{"formula": "amorphous indium-zinc oxide (1:1 In:Zn)", "case": "Zn atom (bonded to 4 O; 2.69 Å from the defect) at an O vacancy (charge +2; the missing O was bonded to 2 In and 2 Zn; nearest metals In at 2.4 Å, In at 2.7 Å, Zn at 2.7 Å, Zn at 2.7 Å and Zn at 2.7 Å)", "xc": "HSE06 on r²SCAN geometries", "remark": "such values missed their lab check; a learned potential made the glass", "C_Q(⁶⁷Zn) [MHz]": 24.9}
{"formula": "a-In–Ga–Zn–O with cation ratio In:Ga:Zn = 1:1:4", "case": "Zn atom (bonded to 4 O; 3.76 Å from the defect) at interstitial H (charge -1; as a hydroxyl; nearest metals Zn at 2.3 Å, Zn at 2.5 Å, Zn at 2.5 Å, Zn at 2.6 Å and Ga at 2.9 Å)", "xc": "HSE06 on r²SCAN geometries", "remark": "such values missed their lab check; a learned potential made the glass; it may ionize in a larger cell; metals trap two of the electrons, and in HSE06 such forms are almost never as stable as charge +1; includes a lasting rearrangement of the glass", "C_Q(⁶⁷Zn) [MHz]": -21.5}